First-principles data

clean RuAl(110), ordered monolayer of the alkyne C6H10 (R-C≡CH → RCC* + ½ H2, R = butyl), 5.32 molecules per square nanometre, with 2 in the computational cell
functional: rev-vdW-DF2
remark: not checked against measurements; r2SCAN+rVV10's magnetism here may be an artefact
monolayer formation energy per molecule from the uncoated substrate and the vapor (negative values favorable): -2.36 eV
SAM formation energy per area vs the unfunctionalized surface and gas-phase precursor (favorable when negative): -12.5 eV/nm²
bare-substrate work function: 4.94 eV

interstitial H in amorphous Sn-Zn oxide (Sn:Zn = 1:1), mean over sites
functional: DD-PBE0
remark: a learned potential made the glass; not checked against measurements; in r2SCAN it would probably ionise first at some sites
easiest single-hop barrier for hydrogen migration among the metal cations, charge state -1: 0.97 eV

ZrN (Fm-3m, No. 225), stretched equally in all directions within (111), thickness unconstrained
functional: r²SCAN
remark: past the first instability in r2SCAN
true stress averaged over the two in-plane directions at ε_biax = 12%: 40.6 GPa
true stress averaged over the two in-plane directions at ε_biax = 14%: 44.0 GPa
true stress averaged over the two in-plane directions at ε_biax = 16%: 46.3 GPa
true stress averaged over the two in-plane directions at ε_biax = 17.2%: 46.8 GPa
true stress averaged over the two in-plane directions at ε_biax = 18%: 46.8 GPa
true stress averaged over the two in-plane directions at ε_biax = 19%: 45.3 GPa

diffusion of the Ta vacancy along the Σ13 (31-40) twin boundary in WC-type TaN
functional: GGA-PBEsol
remark: not checked against measurements
migration activation energy E_a,m parallel to [0001]: 1.11 eV
migration activation energy E_a,m parallel to [5-720]: 3.93 eV
excess migration barrier over bulk for the easiest direction: -0.77 eV
migration barrier in the easiest direction minus the bulk's, plus the segregation energy: -1.68 eV

amorphous Ga2O3, Ga atom (bonded to 5 O; 3.63 Å from the defect) at interstitial H (charge +1; as a hydroxyl; nearest metals Ga at 2.3 Å, Ga at 2.4 Å, Ga at 2.7 Å, Ga at 2.7 Å and Ga at 3.0 Å)
functional: r²SCAN
remark: not checked against measurements; a learned potential made the glass; without the cell's charged background, about 0.2 eV higher per unit of positive charge; with the core hole its sign may differ
initial-state Ga 1s binding energy relative to the average for gallium in the defect-free film: 0.02 eV
initial-state Ga 1s core-level shift (CLS) from the same atom's binding energy in the pristine structure: 0.14 eV

OH/H2O-terminated GaN(0001) (3:1, one adsorbate on each top Ga atom), Cl atom (bonded to Ga of the surface; accepting an H bond from O) of reacted SiMe3Cl (split into C3H10OSi (with OH from the slab, with no bond to the surface) and Cl (on Ga)), at a coverage of 0.95/nm²
functional: r2SCAN ΔSCF on r2SCAN+rVV10 geometries
remark: not checked against measurements; the slab has an unscreened polarization field; the surface is metastable, as it has a lower form; other products may be lower
Cl 2p3/2 binding energy shift relative to Cl bonded to Si in gas-phase trimethylchlorosilane: -1.80 eV
initial-state part of the Cl 2p3/2 shift (relative to Cl bonded to Si in gaseous SiMe3Cl): -0.07 eV
final-state (screening) part of the Cl 2p3/2 shift (relative to Cl bonded to Si in gaseous SiMe3Cl): -1.73 eV

amorphous In-Zn oxide (In:Zn = 1:3), O atom (neighbours Zn at 1.89 Å (which has 4 O), In at 2.06 Å (4 O), In at 2.30 Å (6 O), Zn at 2.43 Å (5 O)), defect-free, quenched sample 7
functional: HSE06 ΔSCF on r2SCAN geometries
remark: not checked against measurements; a learned potential made the glass
O 1s core-level binding energy shift relative to the O average in the defect-free film: -0.09 eV

adsorbate-free β-Si3N4(0001), C atom (bonded to 3 H and N; C-N 1.47 Å; one of 9 alike) of intact adsorbed Ta(NMe2)5, at a coverage of 0.67/nm²
functional: r2SCAN on r2SCAN+rVV10 geometries
remark: the surface is metastable, as it has a lower form; at best metastable, as a reacted form is lower
ground-state QTAIM charge of C: 0.38 e
Bader charge of C with the core hole (hole charge included): -0.75 e
core-hole-induced increase in the adsorbate's Bader electron count (overestimates CT): 0.21
range of initial-state C 1s core-level shifts among like atoms (max − min): 0.71 eV